First-principles data

We ran r2SCAN on the Te$_{O}$ defect in m-zirconium(IV) oxide (O site with Zr coordination number 3 and average bond distance 2.09 Å, supercell moment 0 μB for charge +2, 1 μB for charge +1, metastable atomic arrangement for charge +1) (remark: it has rearranged away from the named sites; one charge is never the lowest (negative U); such barriers missed their lab check, and real ones can be far lower) and found that its nonradiative electron capture barrier in the Marcus approximation, charge state +2 before capture is 0.00 eV. We ran transition-state theory on PBEsol with r2SCAN+rVV10's prefactor on a single adatom of Ru on Cu(111) with one quarter of its top-layer sites taken by Bi (remark: not checked against measurements; the adatom is metastable, as it's lower once it enters or rearranges the surface; functionals disagree on its spin; the added element's arrangement is assumed; the prefactor is assumed, and may be tenfold off) and found that its exchange rate per path with a surface atom at 25 °C is 1.6e-05 s⁻¹, its exchange rate per path with a surface atom at 100 °C is 0.046 s⁻¹, its exchange rate per path with a surface atom at 250 °C is 400 s⁻¹ and its exchange rate per path with a surface atom at 400 °C is 62000 s⁻¹.